Computed values

formula  symmetry  system  functional  remark  largest spin moment on one atom [μB]
PdNiF6  R-3, No. 148  -  r²SCAN+rVV10  -  1.702
Cs2LiFeCl6  Fm-3m  (110) surface, 7.1 Å film  HSE06  not the ground state  4.135
RbCrI3  P-1, No. 2  -  ωB97X  -  3.672
Fe3H4O2F8  C2/m, No. 12  -  HISS  not the ground state  4.348
CmCl3  P6_3/m, No. 176  (0001) facet, thickness t = 6.2 Å  PBEsol  -  6.727
CsK2ScP2O8  P-3m1  Sr substituting for K, 1 in 4  MVS  -  0.525
FeSO4  Pmn21  (100) surface, 11.9 Å film  PBEsol  not the ground state; doubtful: the result may have an error that comes from the set-up or the analysis  3.434
Ruddlesden-Popper Sr3Fe2O6  I4/mmm, No. 139  (101) facet, thickness t = 3.7 Å  HSEsol  not the ground state  3.879
Ni2PtF8  -  film with its surfaces parallel to the (001) planes, around 8 Å in thickness, indices relative to the ordered structure's axes, outermost F exchanged for Br  HSE06  -  1.777
cesium nickel tribromide  P6_3/mmc, No. 194  (11-20) facet, thickness t = 14.8 Å  HISS  -  1.694
Ca2Ru3O8  P1, No. 1  -  LDA  doubtful: the moment doesn't fit the electron count, so bands are partly filled on this k-mesh  1.002
KFeMo2O8  P-3m1, No. 164  (10-10) facet, thickness t = 4.9 Å  HSE06  doubtful: the cell's symmetry or starting geometry may have kept it from a lower structure  2.843